1. GaBr2I [P63/mmc], -1% biaxial strain in the (11-20) plane: DFT (LDA) (remark: doubtful: it relaxed to a cell whose proportions differ from the given one's by over 8%) average volume per atom 35.1 A^3/atom
2. Ca4O4Br3Cl [Cm]: HSE06+D3(BJ) (remark: doubtful) CBM effective mass 1.28 m_e
3. Fe2Co [P-3m1]: DFT-HSE06 DOS within ~0.2 eV of E_F 0.277 states/eV per atom, spin polarization near the Fermi level -29.74 %, maximum local spin moment 3.162 Bohr magnetons
4. Cs2Li4Br3Cl3 [I222]: DFT-r2SCAN CBM effective mass 0.40 m_e
5. Cd3S2Se [C2/c]: AM05 (remark: doubtful: it includes the strain energy of another functional's geometry) ΔH_f -0.45 eV atom⁻¹
6. InAlO3 [Cmc21]: rVV10 lowest zone-center optical phonon frequency (negative if imaginary) 74.96 cm⁻¹
7. K2BaSnI6 [R3], -1.6% uniaxial strain along [11-20]: DFT-HSE06 cell parameter a 8.728 angstrom, unit-cell edge length c 22.76 angstrom, ρ 3.676 g/cc, ⟨d_NN⟩ 3.286 angstrom, shortest Ba–neighbor distance in the first coordination shell 3.420 angstrom, longest center-to-vertex distance in the Ba coordination polyhedron 3.476 angstrom
8. TaAg2In [P4mm]: DFT-PBEsol compression modulus 133 GPa
9. C15 TaCo2 [Fd-3m]: DFT-PBEsol DOS within ~0.4 eV of E_F 1.396 states/eV per atom, spin polarization near the Fermi level -10.49 %, maximum local spin moment 0.308 Bohr magnetons
10. TlGeP [P3m1]: DFT (LDA) compression modulus 60 GPa
11. IrRhZnGa [F-43m]: vdW-DF-C09 theoretical band gap 0.00 eV
12. BeZn2CdTe4 [P-42m]: DFT-PBEsol ΔH_f -0.36 eV atom⁻¹
13. YGaO2Se [P4mm]: DFT-PBEsol CBM effective mass 0.20 m_e
14. Ta2NbCN2 [Imm2]: DFT-PBEsol DOS within ~0.4 eV of E_F 0.249 states/eV per atom, G_VRH 171.8 GPa, Young's modulus (Voigt–Reuss–Hill average) 433.6 GPa, Poisson's ratio from the Hill-averaged bulk and shear moduli 0.262, v_L (polycrystal) 6.681 km/s, polycrystalline shear wave velocity 3.794 km/s
15. hafnium titanate [I41/amd]: DFT-r2SCAN elastic tensor component C44 20.27 GPa, highest Γ-point phonon frequency of the simulation cell 929.8 cm⁻¹, Poisson's ratio from the Hill-averaged bulk and shear moduli 0.395, v_L (polycrystal) 6.476 km/s, polycrystalline shear wave velocity 2.702 km/s, Debye temperature derived from elastic moduli 396.8 K
16. Ba3LaO4 [C2/m]: SevenNet-0 (machine-learned potential) lowest zone-center optical phonon frequency (negative if imaginary) 54.77 cm⁻¹
17. YV2Ga2 [I4/mmm]: DFT-HSE06 DOS within ~0.2 eV of E_F 0.737 states/eV per atom
18. BaMnGa2Ge [P4/mmm]: AM05 DOS within ~0.2 eV of E_F 0.408 states/eV per atom
19. zinc hexafluorostannate [R-3], -1.5% biaxial strain in the (0001) plane: DFT-PBEsol theoretical band gap 3.76 eV
20. CrAu3 [Pm-3m], on the lattice of CrIr3: DFT-HSE06 theoretical band gap 0.00 eV
21. calcium trisulfide [Aea2], -2.25% biaxial strain in the (001) plane, other dimensions held: DFT-PBEsol E_strain 7.171 meV atom⁻¹, avg. in-plane stress (+ = tension) -2.532 GPa
22. BaPb3Sb2O [I4mm]: DFT-r2SCAN ΔH_f -0.71 eV atom⁻¹
23. CaTi2Cu3 [P4/mmm], on the lattice of CaTi2Ir3: DFT-r2SCAN magnetic moment 0.29 μ_B/atom
24. BeZn3S2TeSe [Amm2]: DFT-PBEsol average volume per atom 20.6 A^3/atom